orthorhombic Ca2PtO4(100) surface in Pbam, No. 55, 11.4 Å thin film by r2SCAN meta-GGA → IP 4.36 eV
Cu3Au-type Pt3Sn, Be atom occupying a Sn lattice site, sublattice concentration 1/8 by DFT (PBEsol) → density of states N(E) averaged over approximately E_F ± 0.4 eV 0.404 states/eV per atom
cubic RuCoGaSi in F-43m, No. 216, neutral Ru on the Co site, simulation box of 32 atoms by HISS → density of states N(E) averaged over approximately E_F ± 0.4 eV 0.140 states/eV per atom
Sc2ZrGaN in P4/mmm, neutral N interstitial, 40-atom cell, from the pure elements by OFR2 (remark: doubtful: it includes the strain energy of another functional's geometry) → ΔE_f -2.00 eV
BeTe in P42/mnm, Bi substituting for Te, 1 in 16 by HSE06 hybrid DFT → calculated max. energy gap near E_F 1.910 eV, calculated E_LUMO − E_HOMO 0.000 eV; vs experiment: undoped BeTe (zinc blende, F-43m): band gap = 2.8 eV (300 K, indirect, optical reflection)
cubic Pa3P4 in I-43d, No. 220, neutral Pa vacancy, simulation box of 28 atoms by r2SCAN-L → density of states N(E) averaged over approximately E_F ± 0.4 eV 1.282 states/eV per atom
tetragonal Mn2Fe5Co in I4/mmm, No. 139, Ru atom occupying a Co lattice site, sublattice concentration 1/4 by optPBE-vdW → density of states N(E) averaged over approximately E_F ± 0.4 eV 1.294 states/eV per atom, spin polarisation in the vicinity of the Fermi level 28.62 %, net μ_spin per cell 65.77 Bohr magnetons, largest single-site spin moment (m_max) 2.346 Bohr magnetons
trigonal RuCd2C6N6 in P-31m, No. 162, As atom occupying a N lattice site, As doping level: 5.56% by HSE06 hybrid DFT → calculated max. energy gap near E_F 3.205 eV, calculated E_LUMO − E_HOMO 3.205 eV
monoclinic Zr5NbBC4 in C2/m, No. 12 by DFT (PBEsol) → mean atomic volume 13.7 Å³ per atom
orthorhombic Y2Pt4InGe3 in C222, No. 21, Si atom occupying a Ge lattice site (8-fold site), sublattice concentration 1/9 by DFT (PBEsol) → a-axis length 5.758 Å, lattice parameter b 5.796 Å, lattice parameter c 11.11 Å, mean dopant–neighbour distance over the 8 closest atoms 2.713 Å, lattice volume change on a per-atom basis -0.385 %
tetragonal InSn in I41/amd, No. 141 by r2SCAN meta-GGA → a-axis length 5.032 Å, lattice parameter c 8.459 Å, volumetric mass density 7.244 g/cc, mean nearest-neighbor separation 3.286 Å, shortest nearest-neighbor distance 3.286 Å
orthorhombic Ba2HfOS3 in Immm, No. 71 by HSE06 hybrid DFT → ΔE_f -2.47 eV/atom